First-principles data

Task: estimate the HSE06 result for SrGaAlSe4 (P4/nbm).
Answer: frequency of the lowest Γ-point optical mode (negative values denote imaginary frequencies) 50.02 1/cm

Task: estimate the CHGNet 0.3.0 (machine-learned potential) result for ilmenite LiNbO$_3$ (-1% (11$\bar{2}$0) biaxial strain).
Answer: frequency of the lowest Γ-point optical mode (negative values denote imaginary frequencies) 130.8 1/cm

Task: estimate the PET-OMAD-S+D3(BJ) (machine-learned potential) result for AuAlI$_4$ (I$\bar{4}$, tetragonal).
Answer: frequency of the lowest Γ-point optical mode (negative values denote imaginary frequencies) 31.68 1/cm

Q: What does PET-MAD-S 1.6 (machine-learned potential) give for SrCuSn (P6$_3$/mmc, hexagonal) (in the SrCuGe lattice)?
A: The frequency of the lowest Γ-point optical mode (negative values denote imaginary frequencies) is 57.21 1/cm.

Q: What does PBEsol give for ZnPbBi$_2$ (I$\bar{4}$2d, tetragonal)?
A: The frequency of the lowest Γ-point optical mode (negative values denote imaginary frequencies) is 18.64 1/cm.

Q: What does HSE06 give for MnCr2CuN (P4/mmm)?
A: The frequency of the lowest Γ-point optical mode (negative values denote imaginary frequencies) is 120.7 1/cm.

Q: What does HSEsol give for CsLiMnTe$_2$ (I$\bar{4}$m2, tetragonal) (-1.6% (001) biaxial strain) (remark: not the ground state)?
A: The frequency of the lowest Γ-point optical mode (negative values denote imaginary frequencies) is 53.07 1/cm.

Task: estimate the r²SCAN+rVV10 result for PtSeBr$_2$ (P2$_1$/m, monoclinic).
Answer: frequency of the lowest Γ-point optical mode (negative values denote imaginary frequencies) 45.81 1/cm

Q: What does rev-vdW-DF2 give for AuSbS$_2$ (Pm, monoclinic)?
A: The frequency of the lowest Γ-point optical mode (negative values denote imaginary frequencies) is 50.78 1/cm.

Q: What does HSE06 give for Ti$_4$NiGaC$_2$ (P$\bar{6}$m2, hexagonal)?
A: The frequency of the lowest Γ-point optical mode (negative values denote imaginary frequencies) is 88.28 1/cm.

Q: What does r2SCAN give for LaAgMo2O8 (I-4) (at 15 GPa)?
A: The frequency of the lowest Γ-point optical mode (negative values denote imaginary frequencies) is 76.01 1/cm, the ε$_∞$ (isotropic average) is 5.311, the static refractive index n(0) averaged over directions is 2.305 and the birefringence (n$_e$ − n$_o$) is -0.064.

Q: What does PET-OMat-S (machine-learned potential) give for AuBiS$_2$ (R$\bar{3}$m, rhombohedral) (-0.75% (0001) biaxial strain)?
A: The frequency of the lowest Γ-point optical mode (negative values denote imaginary frequencies) is 40.13 1/cm.